First-principles data

| Crystal | Symmetry | measured | Functional | Result |
|---|---|---|---|---|
| ScFe6Al6 | Immm | - | r²SCAN | incompressibility 128 GPa |
| Cu16Mg7TiSn8Te32 | I-42m | - | r2SCAN+rVV10 | modulus of rigidity 19 GPa; elastic modulus 51 GPa |
| scheelite-type KTcO4(001) | - | - | r²SCAN | valence band maximum below the vacuum level 7.92 eV |
| NiAs-type RhBi | - | density 12.65 g/cm³ (pycnometric) | r²SCAN | volumetric mass density 12.30 g/cc; formation energy ΔE_cp relative to the most competing phases -23 meV per atom; cohesive energy 4.03 eV atom⁻¹; total DOS at the Fermi energy 0.60 per eV per atom |